Calculated properties

Task: estimate the r²SCAN ΔSCF on r²SCAN+rVV10 geometries result for a Mo atom (in F4Mo; bonded to 4 F, and to 2 O of the surface) of the adsorbed product of the step O-H* + O-MoF5* → (O)2MoF4* + HF (earlier: MoF6 binds at O-H and loses F as HF) on amorphous InGaZnO₄ with a surface OH density of 6.9 nm⁻² (adsorption density 0.86 nm⁻²) (remark: not checked against measurements; one small patch, and a learned potential made the glass; the surface is metastable, as it has a lower form; the product may have lower forms; less sure, as electrons probably drifted into a level that the hole pulls down; less sure for a transition metal in a compound).
Answer: XPS chemical shift of Mo 3d5/2 vs. Mo bonded to 6 F in MoF₆(g) -5.07 eV and final-state contribution to the Mo 3d5/2 core-level shift relative to Mo bonded to 6 F in gas-phase MoF₆ -2.23 eV